Calculated properties

With optB88-vdW on rev-vdW-DF2 geometries, we obtain for an ordered monolayer of the phosphonic acid C11H25O3P (R-PO(OH)2 → RPO3H* + ½ H2, R = undecyl) on pristine (110) facet of Mo (Γ = 3.58 molecules nm⁻², 1/cell) (remark: not checked against measurements) an energy change per molecule on reaction of the gas with the uncoated surface (negative if energy is released) of -3.87 eV.
Calculations on a parallel bilayer of boron phosphide on MoS2 midway between AbA Bc and AbA Ca stacking (sites lettered from the bottom, anions in capitals, strained to a common lattice) with LDA (remark: not checked against measurements) yield an energy relative to AbA Bc stacking of 30.09 meV per unit cell, a perpendicular distance between facing atomic planes of neighbouring layers of 3.369 Å and an electrostatic potential of the top vacuum region relative to the bottom one of 238.3 mV.
Calculations on tetragonal (P42/nmc) HfO2 with Ce on 6.25% of the cation sites (clamped to the polar phase's (111) plane at -3% biaxial strain, in its own lowest orientation, one quasi-random Hf30Ce2O64 cell) with LDA (remark: not checked against measurements; the tetragonal cell is distorted, and is tetragonal only on average) yield a mean electronic dielectric constant of 5.18.
Calculations on the Ir vacancy on fcc Ir(100) (ideal cut) with RPBE (remark: the same calculation in r2SCAN missed its lab check on pure metals' adatoms) yield an E_m of 1.47 eV and an activation energy of diffusion, formation plus migration of 2.06 eV.